Computed values

Within DFT-LDA, zinc germanium nitride(11-20) surface (R3m, no. 160) (9.5-Å-thick slab) is found to have a conduction band minimum below the vacuum level of 5.3 eV. The (11-20) surface of Pb5S2Se2Te (R-3m) (8.6 Å film) was studied in DFT (PBE), where its conduction band minimum below the vacuum level equals 3.5 eV. Within HSE06@PBE, CdZnSe2(11-20) surface (P3m1, no. 156) (6.2-Å-thick slab) is found to have a conduction band minimum below the vacuum level of 3.6 eV. The (11-20) surface of Al3P2As (P3m1) (9.8 Å film) was studied in hybrid DFT (HSE06), where its conduction band minimum below the vacuum level equals 4.5 eV. Within HSE06@PBE, SnSiO4(1 0 0) surface (P-421m, no. 113) (6.8-Å-thick slab) is found to have a conduction band minimum below the vacuum level of 5.4 eV. wurtzite-derived β-copper gallium oxide(1 0 0) surface (13.3-Å-thick slab) was studied in DFT (r2SCAN), where its conduction band minimum below the vacuum level equals 4.6 eV. An ultrathin sheet of SnSSe (P3m1, no. 156) (3 ML) was studied in r2SCAN+D3(BJ) (remark: doubtful), where its conduction band minimum below the vacuum level equals 5.2 eV. Within PW91, an ultrathin sheet of boron nitride (P-6m2, no. 187) (thickness 1 layer) is found to have a conduction band minimum below the vacuum level of 1.3 eV. Experiment gives BN (cubic, F-43m) an electron affinity of -0.3 eV. Within DFT (PBE), GaAlO3(11-20) surface (R3c, no. 161) (4.9-Å-thick slab) is found to have a conduction band minimum below the vacuum level of 4.9 eV. The (001) surface of SiGe (Pmma) (5.6 Å film, hydrogen-capped) was studied in DFT (PBEsol), where its conduction band minimum below the vacuum level equals 3.4 eV. zinc blende gallium arsenide(1 1 0) surface (F-43m, no. 216) (12.1-Å-thick slab) was studied in HSE06@PBE, where its conduction band minimum below the vacuum level equals 3.7 eV. As measured, it has an electron affinity of 4.07 eV (single crystal, (110) face, photoelectric threshold minus gap). Within rev-vdW-DF2, an ultrathin sheet of BiSbSe3 (R3m, no. 160) (thickness 1 layer) (remark: doubtful) is found to have a conduction band minimum below the vacuum level of 5.1 eV. An ultrathin sheet of chromium silicon telluride (R-3, no. 148) (thickness 1 layer) was studied in rev-vdW-DF2, where its conduction band minimum below the vacuum level equals 4.7 eV. An ultrathin sheet of WSSe (P-3m1, no. 164) (2 ML) was studied in hybrid DFT (HSE06), where its conduction band minimum below the vacuum level equals 4.1 eV. The (010) surface of FeAs2 (Pnnm) (17.6 Å film) was studied in rSCAN (remark: doubtful), where its conduction band minimum below the vacuum level equals 5.1 eV. Ga3As2Sb(1 0 0) surface (Imm2, no. 44) (8.2-Å-thick slab) was studied in DFT (PBEsol), where its conduction band minimum below the vacuum level equals 4.0 eV. hafnium titanate(0 0 1) surface (P-421m, no. 113) (18.5-Å-thick slab) was studied in HSEsol, where its conduction band minimum below the vacuum level equals 2.0 eV. Within HSE06@PBE, zinc orthostannate(0 1 0) surface (Pbam, no. 55) (4.9-Å-thick slab) is found to have a conduction band minimum below the vacuum level of 4.1 eV. In the lab, Zn2SnO4 (Fd-3m) shows an electron affinity of 4.33 eV. HZO(0 1 0) surface (Pc, no. 7) (5.0-Å-thick slab) was studied in HSE06@PBE, where its conduction band minimum below the vacuum level equals 3.2 eV. The (1 1 0) face of galena (lead(II) sulfide) (Fm-3m, no. 225) (12.5-Å-thick slab) was studied in DFT (PBE), where its conduction band minimum below the vacuum level equals 3.3 eV. As measured, PbS (Fm-3m) has an electron affinity of 4.6 eV (300 K). Within HSE06@PBE, an ultrathin sheet of Bi3SbTe6 (Cm, no. 8) (2 ML) is found to have a conduction band minimum below the vacuum level of 4.2 eV. An ultrathin sheet of Bi2Sb2SeTe5 was studied in DFT-LDA, where its conduction band minimum below the vacuum level equals 4.8 eV. Within HSE06@PBE, a sheet of GaS (R3m) (1 layer) is found to have a conduction band minimum below the vacuum level of 3.5 eV. m-zirconium dioxide(0 1 0) surface (7.9-Å-thick slab) was studied in DFT-LDA, where its conduction band minimum below the vacuum level equals 1.4 eV. As measured, ZrO2 (phase not stated) has an electron affinity of 2.4 eV.